r2SCAN+U predicts that GaTaVO6 [P42nm] has an average electron effective mass of 14.00 mₑ.
r2SCAN+rVV10 predicts that C12H16Cd5Cl2N28O2 [P-1] has an absolute value of the nuclear quadrupole coupling constant of chlorine of 14.7 MHz and a max. NQR freq. (Cl) of 7.40 MHz.
HSE06 predicts that V8O15 [P-1] has a valence band effective density of states N_v at 300 K of 9.9e+19 cm⁻³.
r2SCAN+rVV10 predicts that C24H40FeN2O4 [P-1] has an average Bader volume per N atom of 13.8 Å³, an average Bader volume per H atom of 6.4 Å³, an average Bader volume per Fe atom of 10.0 Å³, an average Bader volume per C atom of 9.1 Å³ and an average Bader volume per O atom of 17.0 Å³.